Computed values

## Y4SbTe3 (R-3m)
r2SCAN, with independent particles results
film k at 365 nm: 1.09
365 nm refractive index (RI) of the film: 2.62

## Ca-Hf-Pt compound CaHfPt2 (P4/mmm, No. 123)
r2SCAN, with independent particles results
film k at 365 nm: 1.40
365 nm refractive index (RI) of the film: 2.13

## vanadium molybdenum oxide (V3MoO6) (R3, No. 146)
r2SCAN+U with the gap of HSE06, with independent particles results
film k at 365 nm: 0.60
365 nm refractive index (RI) of the film: 2.52

## WO2F (C2/c, No. 15)
r2SCAN+U with the gap of HSE06, with independent particles results
film k at 365 nm: 0.53
365 nm refractive index (RI) of the film: 1.73